First-principles data

r2SCAN+rVV10 predicts that In(NMe2)3 adsorbed on amorphous InGaZnO4 with 6.9 OH per nm² (undissociated, 0.86 molecules/nm²) (remark: one small patch, and a learned potential made the glass; the surface is metastable, as it has a lower form) has a net Bader charge of the adsorbate of 0.21 e and an E_vac(after adsorption) − E_vac(before adsorption) of -0.97 eV. PBEsol ΔSCF on r2SCAN+rVV10 geometries gives a surface O atom (bonded to Si, and to Zr of the adsorbate; 0.6 Å below the adsorbate-free surface's top heavy atom) beside reacted Zr(NEtMe)4 (split into C9H24N3Zr (on O and Si) and C3H8N (on Si)) on surface of dried amorphous SiO₂, with exposed Si atoms under strain and 1.4 free OH per square nanometre (adsorbate coverage of 0.69 per nm²) (remark: its lab check passed, but had no case like this; one small patch, and a learned potential made the glass; the surface is metastable, as it has a lower form; other products may be lower) an O 1s BE (vs. E_vac of the adsorbate-free surface, one-point calibration to experiment) of 535.96 eV and an O 1s core-level shift with respect to the substrate line of -2.21 eV. DFT-HSE06 predicts that V_O with added S near the a-HfO₂/a-InGaZnO₄ interface (in the amorphous InGaZnO₄, 0.8 Å away from interface 1) (remark: one site in one model; the glass itself may hold the carrier; the passivant doesn't stay bonded at the defect; includes a wider rearrangement of the stack; this method missed its lab check) has a +4/+2 trap level above the valence band edge of amorphous InGaZnO₄ of 2.30 eV. ωB97M-V/SMD//B3LYP-D4 predicts that the aqueous cleavage of the Si-N bond of Si(NH2)3-NH2 (a cluster model of silicon nitride) by water (helped by NH3) (3 further explicit waters, etchant at 1 mol/L, associative path) (remark: this method missed its lab check) has a Gibbs energy change ΔG for forming the prereaction complex from the separated reactants at 25 °C of 18.0 kJ mol⁻¹, a ΔG for forming the first intermediate, an adduct, from the separate reactants at 25 °C of 70.6 kJ mol⁻¹, a G(INT2, adduct) − G(separated reactants) at 25 °C of 1.7 kJ mol⁻¹, a G_rel of the 3rd intermediate (adduct, T = 25 °C, zero at isolated reactants) of 3.4 kJ mol⁻¹, a Gibbs energy ΔG of the Si–N bond-breaking transition state TS3 at 25 °C referenced to infinitely separated reactants of 3.5 kJ mol⁻¹ and a Gibbs free energy change from the separated reactants to the product complex at 25 °C of -45.6 kJ mol⁻¹. rev-vdW-DF2 predicts that the band of the rock of CH3 bonded to N (mixed with the rock of CH3 bonded to C; the lower in wavenumber of 2 such; 4 modes per cell) at the reacting site after the step Ge-H* + Hf(NEtMe)4 → Ge-Hf(NEtMe)3* + HNEtMe on (2×1)-reconstructed Ge(100) surface with each dimer atom capped by a single H (lateral cell size 1.3 nm²) (remark: not checked against measurements; the product may have lower forms) has an out-of-plane IR intensity per cell of 1.1 km/mol. binary-encounter-Bethe (BEB) theory on Hartree-Fock orbitals with an ωB97M-V threshold gives gaseous Sn(SMe)4 (name: tetrakis(methanethiolato)tin) (remark: not checked against measurements) a total ionisation cross section σ_ion for 70 eV electrons of 30.5 Å², a total ionisation cross section σ_ion for 100 eV electrons of 28.7 Å², a total ionisation cross section σ_ion for 200 eV electrons of 21.7 Å², a total ionisation cross section σ_ion for 500 eV electrons of 12.2 Å² and a total ionisation cross section σ_ion for 1000 eV electrons of 7.29 Å². r2SCAN+rVV10 gives the reaction Si (adatom) + Ge (top layer) → Si (top layer) + Ge (adatom) (incorporation of an adatom) on clean Si(001)-(2×1) surface with Ge as the topmost atomic layer (2.36 nm² slab cell) (remark: not checked against measurements) an incorporation energy (negative if favourable) of -0.28 eV. transition-state theory on optB88-vdW//r2SCAN+rVV10 gives the reaction O-H* + Hf(NEtMe)4 → O-Hf(NEtMe)3* + HNEtMe (Hf(NEtMe)4 = tetrakis(ethylmethylamido)hafnium) at a full inhibitor layer of bis(dimethylamino)dimethylsilane (bound by SiMe2(NMe2)2 + H* → SiC4H12N* + C2H7N; 1.7 per nm²), less one molecule per cell, on amorphous HfO₂ with 6.7×10¹⁴ OH/cm² (10 Pa gas pressure, 1.19 nm² cell) (remark: not checked against measurements; crowded by its periodic images; one patch of a glass that a learned potential made; other bonds change too; with estimated vibrations) an Arrhenius activation energy at 250 °C, relative to the adsorbed state of 0.08 eV and a log10(k/s⁻¹) from the adsorbed state at 250 °C of 8.6. BEEF-vdW on rev-vdW-DF2 geometries gives an ordered monolayer of the phosphonic acid C11H23O3P (R-PO(OH)2 → RPO3H* + ½ H2, R = undec-10-enyl) on clean Cu(111) (coverage 3.64 molecules nm⁻², 1 per surface cell) (remark: not checked against measurements) a reaction energy per molecule relative to the uncoated surface and gas-phase molecules (negative = favorable) of -1.40 eV and a work function of the surface without the monolayer of 4.99 eV. rev-vdW-DF2 gives NCCN on Mo(321) a nearest surface Mo distance from adsorbate N of 2.07 Å, a nearest surface Mo distance from adsorbate C of 2.07 Å, a maximum N–C bond distance in the adsorbate of 1.38 Å and a r(C–C) within the adsorbate of 1.54 Å. r2SCAN-D4//ωB97X-D3(BJ) predicts that the gas-phase dissociative ionization e⁻ + Hf(NMe2)2(OiPr) → Hf(NMe2)(OiPr) + NMe2⁺ + 2 e⁻ (remark: not checked against measurements; a ground state's spin is unsure; the ion is taken intact, though it has a lower isomer) has a thermochemical threshold at 0 K of 12.57 eV. DFT-HSE06 gives intermetallic Pd₂Be (I4/mmm) (remark: not checked against measurements) a Fermi surface area (both spin channels included) of 33.1 Å⁻², a vF (Fermi-surface average) of 11.5 ×10⁵ m/s and an electronic density of states at the Fermi energy, N(EF) of 0.223 states/(eV atom).